First-principles data

Compound, Theory, Remark, Activation barrier from the adsorbed reactant [eV]
"surface reaction SiF3CH3_ads → CH3_ads + SiF3_ads on NiSi2(111), Si termination", RPBE//rev-vdW-DF2, "the reactant is unbound in this method, so this means little", 2.09
RhO(CH2CHCHCH2)(a) → Rh(CH2CHCHCH2)(a) + O(a) on the Rh(211) facet, rev-vdW-DF2, this method missed its lab check, 0.29
RuH(PF2)(PF3)2* → RuH(PF3)2* + PF2* on Ru(0001), RPBE//rev-vdW-DF2, the saddle has no imaginary mode on a rigid slab; an earlier saddle may be higher, 0.70
CH3C(O)2CHC(CH3)O* → CH3C(CH)O* + CH3C(O)O* on Co(0001), optB88-vdW//rev-vdW-DF2, the same calculation in rev-vdW-DF2 missed its lab check, 0.41